Calculated properties

According to r2SCAN, Sr₄RhO₆ [R3̄c, no. 167] has a gap slope with pressure of -11.3 meV/GPa, a theoretical gap slope with log volume of 1.17 eV, a theoretical least direct gap slope with log volume of 0.91 eV, a log moment slope with log volume of 0.13 and a hydrostatic bulk modulus of 104 GPa.
At the r2SCAN level, LiCa₃Si₂N₅ [C2/c, no. 15] shows a gap slope with pressure of -15.1 meV/GPa, a theoretical gap slope with log volume of 1.66 eV, a theoretical least direct gap slope with log volume of 1.46 eV and a hydrostatic bulk modulus of 110 GPa.